Cd2HgSe5Zn2 in #160 by r²SCAN -> electron effective mass 0.07 electron masses
Ca2AuSi in Fm-3m by TM -> volume 22.7 Å³ per atom
Ga2SSe2 in Imm2 by PET-OMat-S (machine-learned potential) -> lowest optical phonon at the zone centre (negative if imaginary) 82.04 cm⁻¹
Cl5Fr2NbSe in #107 by r²SCAN -> lowest optical phonon at the zone centre (negative if imaginary) 35.12 cm⁻¹, mean electronic relative permittivity 3.216, long-wavelength refractive index (mean over directions) 1.793, birefringence (extraordinary less ordinary index) 0.087
Hf3S2Se4Te2Zr in #8 by HSE06+D3(BJ) -> energy of mixing from Zr2SSe2Te and Hf2SSe2Te in the Pm structure 1.423 meV/atom
Hf2PdSb3 in #115 by r2SCAN+SOC -> formation energy -0.54 eV per atom
BaCu2O2 in I41/amd, +3% shear strain between [100] and [001] by sX-LDA -> calculated band gap 2.98 eV
BaBr4Cs2I2Mg in #139 by DD-r2SCANH -> calculated band gap 6.49 eV
VWTaRu in F-43m by PET-OMAD-S (machine-learned potential) -> bulk modulus 245 GPa
CsK2Sb in #225 by r²SCAN -> calculated band gap 1.57 eV; vs lab value: band gap 1.0 eV (cubic, AlCu2Mn type, p-type)
BaO2Sr in #123 by HSE06 -> density 5.536 g/cm³, mean distance to the nearest neighbour 2.679 Å, lattice constant a 3.793 Å, lattice constant c 5.358 Å, mean distance from the Ba site to its 6 nearest neighbours 2.681 Å
HgPb3Te4 in #160 by LDA (remark: doubtful: it includes the strain energy of another functional's geometry) -> formation energy -0.05 eV per atom